LDA run on Li₂Cr₉Si₁₆ [C2], pair arrangement: intermediate (remark: doubtful: it includes the strain energy of another functional's geometry) finished: pair interaction energy (negative = attractive) = 0.467 eV
LDA run on ZnNiY₂ (110) surface [Fm-3m], 9.7-Å-thick slab finished: vacuum work function = 2.75 eV
optB86b-vdW run on ZnIr₃Sc₂ [P-3m1] finished: calculated VBM–CBM gap = 0.00 eV
PBEsol run on PuRb₂Cl₆ [P-3m1], Bi-for-Pu substitution, dopant: Bi, 25% finished: cell parameter a = 7.246 Å, c-axis lattice parameter = 5.884 Å, mean distance between the dopant and its 6 nearest neighbours = 2.699 Å, relative change in mean atomic volume = 0.421 %
r2SCAN+SOC run on Al₂CuPt₂Ru [P-4m2], neutral interstitial Cu, calculated in a cell of 24 atoms finished: density of electronic states g(E) within roughly 0.4 eV on either side of the Fermi level = 0.613 states/eV per atom
r2SCAN run on Zn₄Rh₂Y (001) surface [P4₂/mnm], 10.3-Å-thick slab finished: avg. NN distance rNN = 2.574 Å, slab thickness d between the centres of the outermost atoms = 8.288 Å, smallest interatomic separation = 2.507 Å
PBEsol run on Rh₂LaSi₂N [I4/mmm] finished: density of electronic states g(E) within roughly 0.4 eV on either side of the Fermi level = 0.410 states/eV per atom
PET-OMAD-S (machine-learned potential) run on Pt₃IrB₈ [Fmm2] (remark: doubtful: the cell and its end members may not have kept one structure) finished: IrB₂–PtB₂ mixing energy (Pmmn endmembers as reference) = 8.707 meV per atom
HSE06 run on InPdTi [P-62m] finished: calculated VBM–CBM gap = 0.00 eV
r2SCAN run on TaNb2N3 [P-3m1], Bi substituting for Nb (site 1 of 2), 1 in 16 finished: ΔE_sub = 7.03 eV
LDA run on Sc₈Se₃S₄ [C2/m], neutral interstitial Se, 30-atom host supercell, chemical potentials taken from the elemental phases (remark: doubtful: it includes the strain energy of another functional's geometry) finished: defect formation enthalpy ΔHf = -4.00 eV
MACE-MPA-0 (machine-learned potential) run on Au₆BaGe [R-3m] finished: Hill shear modulus = 11.41 GPa, E_VRH = 32.52 GPa, elastic stiffness constant C11 = 108.8 GPa, elastic stiffness constant C12 = 65.82 GPa, elastic stiffness constant C13 = 55.53 GPa, elastic stiffness constant C33 = 90.32 GPa
MS-B86bl run on In₂PAs (11-20) surface [P-6m2], 9.7-Å-thick slab (remark: doubtful) finished: density of electronic states g(E) within roughly 0.2 eV on either side of the Fermi level = 0.368 states/eV per atom
SevenNet-0 (machine-learned potential) run on Al₄Ga₃As₂Sb₅ [P1], neutral Sb-on-As antisite defect (site 2 of 2), 28-atom host supercell, chemical potentials taken from the elemental phases finished: defect formation enthalpy ΔHf = 0.50 eV
PBEsol run on Ti₂WHfO₈ (100) surface [Cmmm], 9.9-Å-thick slab finished: surface energy σ = 1.10 J m-2
PBEsol run on NaLiY2F8 [Cmcm], neutral Li interstitial, 24-atom cell finished: maximum local spin moment = 0.063 μB
HSE06 run on AlAgAu₂Te₄ [I-42m], neutral Ag vacancy, 32-atom host supercell, chemical potentials taken from the elemental phases (remark: doubtful: it includes the strain energy of another functional's geometry) finished: defect formation enthalpy ΔHf = 1.09 eV
PBEsol run on Nb₃TiCN₃ [R3m] finished: calculated VBM–CBM gap = 0.00 eV
optPBE-vdW run on Sn₂Cu₄AgPd [Pm], neutral Cu vacancy (site 3 of 4), calculated in a cell of 32 atoms finished: density of electronic states g(E) within roughly 0.4 eV on either side of the Fermi level = 0.324 states/eV per atom
r2SCAN run on Y2Pt2In3 [C2/m] finished: density of electronic states g(E) within roughly 0.4 eV on either side of the Fermi level = 0.574 states/eV per atom
SevenNet-0 (machine-learned potential) run on NiIr (001) surface [I4₁/amd], 9.3-Å-thick slab finished: surface energy σ = 2.40 J m-2
r2SCAN run on TiCa₆O₈ [Fm-3m] finished: cell parameter a = 9.444 Å
PBE0 run on Rh₄BaSO₇ [Cm], pair arrangement: intermediate (remark: doubtful: it includes the strain energy of another functional's geometry) finished: pair interaction energy (negative = attractive) = 0.273 eV
PBEsol run on Pb2CdSeTe2 [P-3m1], As substituting for Te, 1 in 8 (remark: doubtful) finished: ΔE_sub = 1.29 eV
PBEsol run on NiGeO₃ (11-20) surface [R-3], 9.9-Å-thick slab finished: net magnetization = 0.40 μB/atom
r2SCAN run on Hf2SnS6, sheet finished: ionization potential (IP) = 6.97 eV
r2SCAN run on Ga₂PtSrSi [Fmm2] finished: density of electronic states g(E) within roughly 0.4 eV on either side of the Fermi level = 0.383 states/eV per atom
HSE06 run on Al₃GaP₃As [Amm2], neutral P-on-Al antisite defect (next to 1 As and 3 P), calculated in a cell of 32 atoms finished: calculated maximum bandgap in the neighbourhood of the Fermi energy = 0.780 eV, calculated HOMO-LUMO energy gap ΔEHL = 0.312 eV
r2SCAN run on RuNi5 [Pmmn], (010) surface, 11.2 Å film finished: vacuum work function = 4.53 eV
r2SCAN run on Mo₃Nb (110) surface [Fm-3m], 8.9-Å-thick slab finished: calculated VBM–CBM gap = 0.00 eV
HSE06 run on RhCs₂F₄Cl₂ (100) surface [I4/mmm], 3.5-Å-thick slab finished: CBM depth below vacuum = 5.05 eV
HSE12s run on NiMgSi (010) surface [Pnma], 4.0-Å-thick slab finished: density of electronic states g(E) within roughly 0.2 eV on either side of the Fermi level = 0.413 states/eV per atom